{"formula": "NaScW2O8", "sg": "P-3m1", "case": "on the lattice of NaAlW2O8", "xc": "r2SCAN+rVV10", "strong-absorption edge at α = 10 × 10⁴ cm⁻¹ [eV]": 4.916, "optical reflectivity at a wavelength of 589 nm [%]": 11.21, "index of refraction n for 589 nm light": 2.007, "imaginary refractive index (589 nm)": 0.000, "index of refraction n for 193 nm light": 2.066, "imaginary refractive index (193 nm)": 1.218}
{"formula": "PtS2O8", "sg": "C2/m", "xc": "TASK", "strong-absorption edge at α = 10 × 10⁴ cm⁻¹ [eV]": 3.305, "optical reflectivity at a wavelength of 589 nm [%]": 13.34, "index of refraction n for 589 nm light": 2.151, "imaginary refractive index (589 nm)": 0.000, "index of refraction n for 193 nm light": 1.331, "imaginary refractive index (193 nm)": 0.589}
{"formula": "triclinic AgGaSO", "sg": "P1", "case": "ordering with P1 symmetry, 60% of pairs unlike", "xc": "TASK", "remark": "doubtful: a label or description may not fit the structure that was computed", "strong-absorption edge at α = 10 × 10⁴ cm⁻¹ [eV]": 3.734, "optical reflectivity at a wavelength of 589 nm [%]": 15.34, "index of refraction n for 589 nm light": 2.287, "imaginary refractive index (589 nm)": 0.001, "index of refraction n for 193 nm light": 2.314, "imaginary refractive index (193 nm)": 0.981}
{"formula": "Na2Se5", "sg": "C2/m", "case": "+2.25% shear strain between [001] and [010]", "xc": "MN15-L", "strong-absorption edge at α = 10 × 10⁴ cm⁻¹ [eV]": 1.744, "optical reflectivity at a wavelength of 589 nm [%]": 39.00, "index of refraction n for 589 nm light": 4.068, "imaginary refractive index (589 nm)": 0.996, "index of refraction n for 193 nm light": 1.492, "imaginary refractive index (193 nm)": 1.398}
{"formula": "ScAl6GaN8", "sg": "P3m1", "xc": "HSE", "strong-absorption edge at α = 10 × 10⁴ cm⁻¹ [eV]": 5.043, "optical reflectivity at a wavelength of 589 nm [%]": 12.89, "index of refraction n for 589 nm light": 2.120, "imaginary refractive index (589 nm)": 0.000, "index of refraction n for 193 nm light": 2.643, "imaginary refractive index (193 nm)": 0.482}
{"formula": "CuBSSe", "sg": "Cc", "case": "-0.8% biaxial strain in the (100) plane", "xc": "sX-LDA", "strong-absorption edge at α = 10 × 10⁴ cm⁻¹ [eV]": 3.565, "optical reflectivity at a wavelength of 589 nm [%]": 24.39, "index of refraction n for 589 nm light": 2.951, "imaginary refractive index (589 nm)": 0.000, "index of refraction n for 193 nm light": 2.167, "imaginary refractive index (193 nm)": 1.395}
{"formula": "cubic Fr2TeCl6", "sg": "Fm-3m", "case": "(110) plane strained biaxially by +0.8%", "xc": "GGA-PBEsol", "strong-absorption edge at α = 10 × 10⁴ cm⁻¹ [eV]": 2.928, "optical reflectivity at a wavelength of 589 nm [%]": 15.30, "index of refraction n for 589 nm light": 2.285, "imaginary refractive index (589 nm)": 0.000, "index of refraction n for 193 nm light": 1.434, "imaginary refractive index (193 nm)": 0.137}
{"formula": "rhombohedral TlIF6", "sg": "R-3m", "case": "cell parameters taken from CsIF6", "xc": "HSE", "strong-absorption edge at α = 10 × 10⁴ cm⁻¹ [eV]": 4.968, "optical reflectivity at a wavelength of 589 nm [%]": 6.522, "index of refraction n for 589 nm light": 1.686, "imaginary refractive index (589 nm)": 0.000, "index of refraction n for 193 nm light": 1.380, "imaginary refractive index (193 nm)": 0.062}
{"formula": "NiN4H6O4", "sg": "C2/m", "case": "at 6 GPa", "xc": "r2SCAN+rVV10", "strong-absorption edge at α = 10 × 10⁴ cm⁻¹ [eV]": 2.656, "optical reflectivity at a wavelength of 589 nm [%]": 16.90, "index of refraction n for 589 nm light": 2.383, "imaginary refractive index (589 nm)": 0.165, "index of refraction n for 193 nm light": 1.032, "imaginary refractive index (193 nm)": 1.335}
{"formula": "M'-type LuTaO4", "case": "(010) plane strained biaxially by +0.75%", "xc": "r²SCAN", "strong-absorption edge at α = 10 × 10⁴ cm⁻¹ [eV]": 5.053, "optical reflectivity at a wavelength of 589 nm [%]": 14.08, "index of refraction n for 589 nm light": 2.201, "imaginary refractive index (589 nm)": 0.000, "index of refraction n for 193 nm light": 2.474, "imaginary refractive index (193 nm)": 0.960}
{"formula": "monoclinic Sb2O3", "sg": "C2/m", "xc": "r2SCANh", "strong-absorption edge at α = 10 × 10⁴ cm⁻¹ [eV]": 3.176, "optical reflectivity at a wavelength of 589 nm [%]": 20.07, "index of refraction n for 589 nm light": 2.623, "imaginary refractive index (589 nm)": 0.000, "index of refraction n for 193 nm light": 1.752, "imaginary refractive index (193 nm)": 1.802, "experimental value": "Sb2O3 (phase not stated): refractive index = 2.087 (at 589 nm, 3-coordinate polymorph)"}
{"formula": "orthorhombic LuSiNO2", "sg": "Imma", "xc": "B1WC", "strong-absorption edge at α = 10 × 10⁴ cm⁻¹ [eV]": 5.960, "optical reflectivity at a wavelength of 589 nm [%]": 14.02, "index of refraction n for 589 nm light": 2.197, "imaginary refractive index (589 nm)": 0.000, "index of refraction n for 193 nm light": 2.916, "imaginary refractive index (193 nm)": 0.394}